Calculated properties

Ge2SiN4 (I-42d), +2% uniaxial strain along [001]; PET-OMAD-S (machine-learned potential); energy relative to the unstrained cell 2.269 meV/atom; uniaxial stress, positive in tension 3.488 GPa